First-principles data

## Sc2Hf2Co3 (R-3m)
OFR2 results
remark: doubtful: it includes the strain energy of another functional's geometry
formation energy: -0.3 eV atom⁻¹

## plattnerite (lead(IV) oxide), (110) surface plane, d_slab = 3.5 Å
HSE06 results
remark: doubtful: it includes the strain energy of another functional's geometry
E_surf: 1.2 J m-2

## hexagonal AuTi3N2 (P63/mmc, no. 194), neutral Ti-on-Au antisite defect, 48 atoms/cell
r2SCAN results
D(E) averaged from about 0.4 eV below to about 0.4 eV above E_F: 0.560 states/eV per atom

## monoclinic ordered Hf0.5Zr0.5VSe4 (C2/m, no. 12), nanosheet, 2-layer
r²SCAN+D3(BJ) results
computed energy band gap: 0.0 eV

## monoclinic Zn5CdS5Se (Cm, no. 8), substitutional As on the S site (site 1 of 5), on 1 of 15 sublattice sites
LDA results
remark: doubtful: it includes the strain energy of another functional's geometry
substitutional energy: 2.6 eV

## CuB2C8N8, sheet
PBEsol results
max. atomic spin moment m_s: 0.681 μ_B

## In4GaP4As (Imm2)
HSE06 results
volume: 25 Å3/atom

## trigonal HgSbAs (P3m1, no. 156)
BEEF-vdW results
D(E) averaged from about 0.2 eV below to about 0.2 eV above E_F: 0.266 states/eV per atom
mean carrier speed at the Fermi energy: 7.733 10⁵ m/s

## orthorhombic NiRh4Ca2B4 (Fmmm, no. 69), substitutional Co on the Rh site (site 1 of 2), on 1 of 12 sublattice sites
r2SCAN results
lattice parameter a: 5.456 angstrom
unit-cell parameter b: 9.317 angstrom
lattice parameter c: 11.18 angstrom
⟨d⟩ from the doped site to its 4 NNs: 2.094 angstrom
volume change per atom: -0.817 %

## triclinic ordered RhAl0.625Ga0.375 (P1, no. 1)
PBEsol+DMFT results
largest long-lived d-shell local moment in the paramagnetic state: 0.048 μ_B
max. d-shell μ_inst: 1.148 μ_B

## rhombohedral ScKS2 (R-3m, no. 166), substitutional P on the S site, on 1 of 14 sublattice sites
GAM results
total spin moment m_s of the cell: 0.999 μ_B
max. atomic spin moment m_s: 0.305 μ_B

## Sr2Cu3Al6 (P-62m), (10-10) surface, 13.4 Å film
r2SCAN results
E_vac − E_F: 3.0 eV

## (110) tetragonal ordered Hf0.5Ti0.5Ag surface (P4mm, no. 99), d_slab = 9.4 Å
r²SCAN+SOC results
D(E) averaged from about 0.2 eV below to about 0.2 eV above E_F: 0.767 states/eV per atom

## trigonal NbHf3S8 (P-3m1, no. 164), substitutional P on the S site (site 3 of 4), on 1 of 24 sublattice sites
vdW-DF3-opt2 results
D(E) averaged from about 0.4 eV below to about 0.4 eV above E_F: 0.333 states/eV per atom

## Cu2GeS2Se (Imm2), Zn substituting for Cu, 1 in 10
vdW-DF2 results
D(E) averaged from about 0.4 eV below to about 0.4 eV above E_F: 0.126 states/eV per atom

## Ru2Co (P-6m2), (11-20) surface, 7.9 Å film
BLYP results
E_vac − E_F: 3.8 eV

## (010) orthorhombic ordered In0.5Ga0.5P0.5As0.5 surface (Pmm2, no. 25), d_slab = 10.2 Å
HSE06 results
computed min. direct gap: 1.487 eV

## tetragonal Zn5NbZr4 (P4/mmm, no. 123), neutral Zn vacancy defect (site 3 of 3), vs. pure elements, 40 atoms/cell
HSE06 results
remark: doubtful: it includes the strain energy of another functional's geometry
energy of formation: 2.0 eV

## trigonal Y2CI2 (P-3m1, no. 164)
LDA results
computed energy band gap: 0.3 eV

## rhombohedral ordered AlP0.2As0.2Sb0.6 (R3m, no. 160), substitutional Ge on the Al site (next to 3 P and 1 Sb), on 1 of 20 sublattice sites
r²SCAN+rVV10 results
remark: doubtful: the moment doesn't fit the electron count, so bands are partly filled on this k-mesh
total spin moment m_s of the cell: 0.556 μ_B
max. atomic spin moment m_s: 0.092 μ_B

## Co4N (Pm-3m), C substituting for N, 1 in 8
PBEsol+DMFT results
largest long-lived d-shell local moment in the paramagnetic state: 1.727 μ_B
max. d-shell μ_inst: 1.918 μ_B

## rhombohedral Al4Ga3P4As3 (R3m, no. 160), neutral As-on-Ga antisite defect (site 1 of 3), vs. pure elements, 42 atoms/cell
r2SCAN results
energy of formation: 2.6 eV

## orthorhombic Ga11CdSc4 (Ama2, no. 40), far configuration
r²SCAN+SOC results
D(E) averaged from about 0.4 eV below to about 0.4 eV above E_F: 0.322 states/eV per atom

## orthorhombic V4C3 (Cmmm, no. 65), neutral H at an interstitial site, 28 atoms/cell
TM results
D(E) averaged from about 0.4 eV below to about 0.4 eV above E_F: 0.568 states/eV per atom

## TaMo2B2 (P4/mbm), (100) surface, 6.1 Å film
r2SCAN results
mean nearest-neighbor separation: 2.104 angstrom
film thickness measured between the outermost atomic centers: 4.665 angstrom
shortest nearest-neighbor distance: 1.776 angstrom

## rhombohedral Ag3K3As2 (R-3m, no. 166), substitutional Ge on the As site, on 1 of 8 sublattice sites
r2SCAN results
computed widest band gap in the vicinity of the Fermi level: 0.903 eV
computed E_LUMO − E_HOMO: 0.000 eV

## (001) monoclinic Bi4ScMg2Ba2 surface (C2/m, no. 12), d_slab = 14.4 Å
r2SCAN results
D(E) averaged from about 0.2 eV below to about 0.2 eV above E_F: 0.160 states/eV per atom

## tetragonal Ir5Ta4 (I4/mmm, no. 139), substitutional Ag on the Ir site (next to 6 Ir and 6 Ta), on 1 of 15 sublattice sites
HSE06 results
substitutional energy: 3.0 eV

## rhombohedral ordered SnGe0.5Si1.5N4 (R3m, no. 160), substitutional Ce on the Sn site (4-fold site), on 1 of 4 sublattice sites
PBEsol results
substitutional energy: -1.5 eV

## Ba2Au5Sb2As (P-4m2)
PBEsol results
remark: doubtful
D(E) averaged from about 0.4 eV below to about 0.4 eV above E_F: 0.318 states/eV per atom

## rhombohedral ZnHgCd4Te6 (R3, no. 146), neutral Te-on-Cd antisite defect (site 1 of 2), 24 atoms/cell
DD-r²SCANH results
computed widest band gap in the vicinity of the Fermi level: 1.144 eV
computed E_LUMO − E_HOMO: 1.144 eV

## Ag2H2F5 (Immm), (010) surface, 7.2 Å film
HSE06 results
D(E) averaged from about 0.2 eV below to about 0.2 eV above E_F: 0.247 states/eV per atom